First-principles data

According to r²SCAN on HSE06 geometries, Sb replacing Hf in monoclinic HZO (HfZrO₄) [No. 7] (polar orthorhombic phase, Hf and Zr in alternate (001) planes, charge -2, spin 1/2, about C1 symmetry, nucleus: O with 2 Zr at 2.04 to 2.18 Å and 1 Sb at 2.09 Å, 4.76 Å from the atom with the most spin) (remark: this charge is never the stable one; a lower, rearranged state exists) has a ¹⁷O C_Q of -3.41 MHz and a ∫(ρ↑ − ρ↓) dV over the atom's Voronoi cell of 0.011 electrons.

According to HSE06 (relaxed in HSE06), H_O (one H on an O site) in amorphous In-Ga-Zn oxide with In:Ga:Zn = 3:1:1 (Fermi energy set to the CBM, with respect to ½O₂ and ½H₂) (remark: a learned potential made the glass; not checked against measurements) has a standard deviation of the formation energy over sites, charge state +1 of 0.44 eV.

According to DFT (PBEsol), In-doped wurtzite AlN with In on 33.3% of cation sites (film orientation (0001), +3% biaxial strain, single quasi-random Al₃₂In₁₆N₄₈ supercell, lowest unconstrained path located for switching 48 formula units) (remark: not checked against measurements) has a polarization reversal barrier of 78.7 meV per formula unit.

At the ωB97X-D3(BJ) level, the transition state of the gas-phase abstraction HfF4 + SiH3 → HfF3 + SiH3F (doublet path) shows an imaginary frequency ν‡ (absolute value) of 153 cm^-1, a r_Hf–Si (extra reactant–reactant bond) of 2.84 angstrom, an order of the additional hafnium-silicon bond between the two reacting species from Mayer analysis of 0.55, a sum of Hirshfeld charges on the atoms of the first reactant of -0.10 e and a net unpaired spin population on the atoms from the first reactant of 0.54.

According to RPBE + transition-state theory with r²SCAN vibrations, the Sc adatom on Al-terminated L12 Al3Sc(110) (ideal cut, lowest-energy termination) (remark: the same calculation in r2SCAN missed its lab check on pure metals' adatoms; its lowest form is Sc on Al's site plus Al adatom; uses lower magnetic states in which it wasn't relaxed) has a log10 of the in-plane defect diffusivity perpendicular to [001] in cm²/s at 300 °C of -10.6, a log10 of the mass-transfer surface diffusivity δ_s·D_s in cm^3/s across [001] at 100 °C, stoichiometric composition of -31.0, a log10 of the mass-transfer surface diffusivity δ_s·D_s in cm^3/s across [001] at 300 °C, stoichiometric composition of -23.4 and a log10 of the mass-transfer surface diffusivity δ_s·D_s in cm^3/s across [001] at 400 °C, stoichiometric composition of -21.3.

According to rev-vdW-DF2, a cyclopentadienyl (Cp) adlayer on Rh(211) (1.78 nm² of surface per periodic cell) has a Φ at 2.2 adsorbates per nm² of 3.97 eV, a layer-averaged Bader charge of the adsorbates at a surface density of 2.2 nm⁻² of -0.23 e, a Φ at 2.8 adsorbates per nm² of 3.84 eV, a layer-averaged Bader charge of the adsorbates at a surface density of 2.8 nm⁻² of -0.27 e, a Φ at 3.4 adsorbates per nm² of 3.78 eV and a layer-averaged Bader charge of the adsorbates at a surface density of 3.4 nm⁻² of -0.28 e.

At the harmonic transition-state theory on r²SCAN+rVV10//rev-vdW-DF2 level, Ru(acac)2 → Ru(CH₃C(O)CHC(CH₂)O)(acac) + H (all species adsorbed on Ru(101̄1)) (acac: acetylacetonate) (remark: the same calculation in rev-vdW-DF2 missed its lab check on barriers) shows a decadic logarithm of the forward rate coefficient in s⁻¹ at 200 °C of 13.0, a decadic logarithm of the forward rate coefficient in s⁻¹ at 300 °C of 13.1, a decadic logarithm of the forward rate coefficient in s⁻¹ at 400 °C of 13.1 and a common logarithm of the rate constant of the back reaction in s⁻¹ per site, at 300 °C and unit coverages of 5.1.

At the HSE06 (partly with r²SCAN force constants) + T-matrix level, Ru replacing B in c-boron nitride (in the q = +1 charge state) (remark: not checked against measurements; the defect's scattering is probably a little low; a weak resonance can come from the cell's size; from a small supercell, whose images affect the defect strongly) shows a phonon frequency at the scattering resonance of 5.2 THz.

According to r2SCAN meta-GGA, interstitial nitrogen in an m-HfO₂(010) stack contacted on both sides by Mo(110) electrodes (1.4 Å from the outermost electrode layer at interface 1, areal density 9.4×10¹³ cm⁻²) (remark: one site in one model; only its sign was checked against measurements) has an electron barrier shift (positive for an increase in effective work function) of 0.08 eV.

At the r²SCAN+rVV10 level, Zr replacing In in cubic In₃AlAs₄ [No. 215] (alloy with ordered site occupancies) shows a nearest-neighbor Zr-As distance (charge state +1) of 2.62 angstrom and an off-center distance of the Zr dopant, charge state +1 of 0.02 angstrom.

According to r²SCAN+rVV10, hexafluoroacetylacetone (enol) adsorbed on bare RuAl(110) (coverage 1.00 per nm², intact) (remark: this method missed its lab check) has an energy of adsorption, negative when adsorption is favorable of -2.52 eV.

At the r2SCAN meta-GGA level, oxygen vacancy with incorporated chlorine near the interface between amorphous Al₂O₃ and the amorphous InGaZnO₄ beneath it (0.2 angstroms inside the InGaZnO₄ (amorphous) from interface 1) (remark: one site in one model; not checked against measurements) shows an energy gain on capture of a free Cl atom (positive if bound) without change of the charge state +1 of 3.65 eV.